Computed values

With PBE0-D3(BJ), we obtain for the gas-phase reaction SeEt2 + HF → SeEtF + C2H6 (remark: not checked against measurements; the barrier from the reactants' complex may be much higher) a Δ‡H (one step, 298 K, from separated reactants) of 283.7 kJ/mol and an entropy change from separated reactants to the transition state of one step (298 K, 1 bar) of -129 J/(mol K).
Calculations on the gas-phase reaction BH2I → BI + H2 with optB88-vdW//PBE0-D3(BJ) (remark: the same calculation in ωB97M-V missed its lab check on main-group barriers) yield an enthalpy barrier at 298 K for one step of 343.4 kJ/mol.
With r2SCAN-D4//ωB97X-D3(BJ), we obtain for the gas-phase reaction Ru(cyclo[CHCHCHCHN])(EtCp) + Si(OH)(OSiH3)3 → Ru(EtCp)(OH) + Si(OSiH3)3(cyclo[NCHCHCHCH]) (second reactant: a molecular model of a lone silanol; surface modeled: silica) (remark: not checked against measurements; the saddle lies below the separated products) an activation enthalpy ΔH‡ at 298 K for the singlet pathway from isolated reactants of 56.3 kJ/mol.
Calculations on the gas-phase reaction HfCl4 + Si(OH)(OSiH3)3 → Hf(OSi(OSiH3)3)Cl3 + HCl (second reactant: a molecular model of a lone silanol; surface modeled: silica) with PW6B95-D3(BJ)//ωB97X-D3(BJ) (remark: not checked against measurements; the saddle lies below the separated products; another of the model's groups binds in the highest saddle, which may lie too low) yield an activation enthalpy ΔH‡ at 298 K for the singlet pathway from isolated reactants of -30.8 kJ/mol.
Calculations on the gas-phase reaction Te(NEtMe)2 → TeH(NEtMe) + MeN=CHMe with ωB97M(2)//PBE0-D3(BJ) (remark: not checked against measurements) yield a one-step enthalpic barrier at 298 K of 198.3 kJ/mol.
Calculations on the homogeneous gas reaction in which SiBr4 and Al(CH3)2Cl swap ligands to yield SiBr3Cl and Al(CH3)2Br with r2SCAN-D4//ωB97X-D3(BJ) (remark: not checked against measurements) yield an activation enthalpy ΔH‡ at 298 K for the singlet pathway from isolated reactants of 58.7 kJ/mol.
With ωB97M-V//PBE0-D3(BJ), we obtain for the gas-phase reaction TeBr2 + H2O → TeBr(OH) + HBr (remark: not checked against measurements; the barrier from the reactants' complex may be much higher) a Δ‡H (one step, 298 K, from separated reactants) of 70.3 kJ/mol, a Gibbs free energy of activation at 298 K and 1 bar (one step, relative to separated reactants) of 114 kJ/mol, a Gibbs free energy of activation at 500 K and 1 bar (one step, relative to separated reactants) of 145 kJ/mol and a Gibbs free energy of activation at 700 K and 1 bar (one step, relative to separated reactants) of 175 kJ/mol.
With PBE0-D3(BJ)//ωB97X-D3(BJ), we obtain for the gas-phase protolysis TaF5 + HN(CH3)2 → Ta(N(CH3)2)F4 + HF (remark: the same calculation in ωB97M-V missed its lab check on activation energies; the saddle lies below the separated products) an activation enthalpy ΔH‡ at 298 K for the singlet pathway from isolated reactants of 40.7 kJ/mol.